Q: What does ωB97X-D3(BJ) give for the gas-phase insertion CuI + SiH2 → Cu(SiH2I)?
A: The Cu-I distance (broken bond, in the product) is 3.80 Å, the Cu-I Mayer bond order (broken bond, in the product) is 0.04, the Cu-Si distance (new bond in the product) is 2.24 Å, the Cu-Si Mayer bond order (new bond in the product) is 1.06, the Si-I distance (new bond in the product) is 2.46 Å and the Si-I Mayer bond order (new bond in the product) is 1.07.

Task: estimate the ωB97X-D3(BJ) result for gaseous CuI⁺ (doublet, cation of: copper monoiodide).
Answer: Cu-I distance 2.437 Å